Calculations on FeNi9Li2 (space group P4/mmm) with PET-OMat-S (machine-learned potential) yield a lowest Γ-point phonon frequency excluding acoustic modes (imaginary reported as negative) of 105.1 cm-1.

Calculations on CuMo₄GeC₂ (space group P6̄m2) with PBEsol yield a lowest Γ-point phonon frequency excluding acoustic modes (imaginary reported as negative) of 74.16 cm-1.

Calculations on C₆H₆N₂O₂Te (space group P1̄) with PET-OMat-S+D3(BJ) (machine-learned potential) yield a lowest Γ-point phonon frequency excluding acoustic modes (imaginary reported as negative) of 39.28 cm-1.

Calculations on GaAlPt₁₀As₂ (space group I4/mmm) with SevenNet-l3i5 (machine-learned potential) yield a lowest Γ-point phonon frequency excluding acoustic modes (imaginary reported as negative) of 35.79 cm-1.

Calculations on C₁₂H₁₂CrO₆ (space group R3) (at p = 1 GPa) with rVV10 yield a lowest Γ-point phonon frequency excluding acoustic modes (imaginary reported as negative) of 81.22 cm-1.

With PBEsol, we obtain for wolframite indium tantalate (under uniaxial strain of -1% in the [100] direction) a lowest Γ-point phonon frequency excluding acoustic modes (imaginary reported as negative) of 106.0 cm-1, a mean high-frequency relative permittivity of 4.933 and a long-wavelength refractive index n∞ averaged over polarisation directions of 2.221.

With CHGNet 0.3.0 (machine-learned potential), we obtain for Sr2FePbO6 (space group I4/m) (remark: not the ground state) a lowest Γ-point phonon frequency excluding acoustic modes (imaginary reported as negative) of -82.31 cm-1.

With PBEsol, we obtain for Cu₃SrSi₄O₁₂ (space group Im3̄) a lowest Γ-point phonon frequency excluding acoustic modes (imaginary reported as negative) of 146.2 cm-1.

With Stillinger-Weber (force field), we obtain for Hg3Zn2S5 (space group R3m) a lowest Γ-point phonon frequency excluding acoustic modes (imaginary reported as negative) of 34.23 cm-1.

Calculations on Co₂LuAs₂ (space group I4/mmm) with PBEsol yield a lowest Γ-point phonon frequency excluding acoustic modes (imaginary reported as negative) of 106.4 cm-1.

Calculations on RbBrF (space group I4/mmm) with PBEsol yield a lowest Γ-point phonon frequency excluding acoustic modes (imaginary reported as negative) of 43.10 cm-1, a mean high-frequency relative permittivity of 2.864, a long-wavelength refractive index n∞ averaged over polarisation directions of 1.692 and a birefringence (ne − no) of 0.436.

With PET-OMAD-S (machine-learned potential), we obtain for MoTiCN (space group R3m) a lowest Γ-point phonon frequency excluding acoustic modes (imaginary reported as negative) of 191.0 cm-1.